rutile GeO2 (space group P42/mnm), Tc atom occupying a Ge lattice site, charge +2, spin 1/2, about D2h symmetry, nucleus: Ge with 6 O at 1.85 to 1.99 Å, 3.5 Å from the atom with the most spin, mean of 4 alike by PBEsol on HSE06 geometries (remark: the isotropic part lacks core polarization) => isotropic hyperfine coupling A_iso of the ⁷³Ge nucleus -5.39 MHz, anisotropic ⁷³Ge hyperfine coupling constant b (A∥ = a + 2b) -0.34 MHz
alpha-Ge, Au at a substitutional site, at the measured lattice, charge -2, spin 1/2, about Cs symmetry, nucleus: Ge with 4 Ge at 2.45 to 2.46 Å, 4.05 Å from the atom with the most spin, mean of 2 alike by PBEsol on HSE06 geometries (remark: not a gapped ground state in this method; sensitive to the k-mesh; the isotropic part lacks core polarization) => isotropic hyperfine coupling A_iso of the ⁷³Ge nucleus -10.7 MHz, anisotropic ⁷³Ge hyperfine coupling constant b (A∥ = a + 2b) -1.34 MHz